DFT results

ordered ScHf0.75Zr0.25 in C2/m, #12 by DFT (r2SCAN) → density of electronic states at ε_F 1.37 per eV per atom
La5PtAg4 in P4/mmm, #123 by DFT (r2SCAN) → lanthanum 5d occupation number per atom 2.2, E_F-referenced center of mass of the occupied La 5d partial DOS -1.95 eV, lanthanum 4f occupation number per atom 0.2, E_F-referenced center of mass of the occupied La 4f partial DOS -1.75 eV, platinum 5d occupation number per atom 8.9, E_F-referenced center of mass of the occupied Pt 5d partial DOS -3.32 eV
Zr3N4 in R-3m, #166 by DFT (r2SCAN) → nearest-neighbour bond length d(Zr–N) 2.05 Å
CaPtGeSi in Cmcm, #63 by DFT (r2SCAN) → cell volume per atom 19.4 Å³/atom
C14H10CdN6S2 in P-1, #2 by r2SCAN+rVV10 → valence-band hole effective mass at an angle of 19° to a 0.50 m_e, effective mass of holes in a direction inclined at 15° to [110] 2.3 m_e, m_h* (⊥ ab plane) 12 m_e
CaCdInCl5 in C2/c, #15 by r2SCAN+rVV10 → cadmium 4d occupation number per atom 10, centroid of the occupied Cd 4d PDOS (E_VBM = 0) -7.78 eV, indium 5s occupation number per atom 2.0, centroid of the occupied In 5s PDOS (E_VBM = 0) -1.77 eV, indium 5p occupation number per atom 0.7, chlorine 3p occupation number per atom 5.7
Ba2CuZn2 in C2/m by DFT (r2SCAN) → nearest-neighbour bond length d(Cu–Zn) 2.55 Å, nearest-neighbour bond length d(Ba–Zn) 3.32 Å, nearest-neighbour bond length d(Ba–Cu) 3.41 Å
Cs3Mn2Br2Cl5 in I4/mmm, #139 by r2SCAN+U+rVV10 → computed E_g (direct) 4.64 eV
L10 FeNi in P4/mmm by DFT (r2SCAN) → hyperbolic spectral bandwidth Δ(ħω) 0.00 eV, mean imaginary dielectric constant ε₂ due to interband transitions at wavelengths of 800 to 2500 nm 10
Rh4AgZn5 in P4/mmm, #123 by DFT (r2SCAN) → unscreened Drude ħω_p 5.70 eV, smallest eigenvalue of the unscreened plasma frequency tensor 4.71 eV, −ε′/ε″ (633 nm) 0.16, opaque-surface solar absorptance α_sol 37 %, T_vis of a 10 nm film 26 %, hyperbolic spectral bandwidth Δ(ħω) 0.00 eV
KNaEuNbO5 in P4/nmm, #129 by DFT (r2SCAN) → elastic tensor component C11 191 GPa, elastic tensor component C12 37.8 GPa, elastic tensor component C13 47.6 GPa, elastic tensor component C33 115 GPa, elastic tensor component C44 32.1 GPa, elastic tensor component C66 33.8 GPa
Fr2NaPuCl6 in Fm-3m, #225 by r2SCAN+U → magnetic moment on the plutonium atom 4.70 Bohr magnetons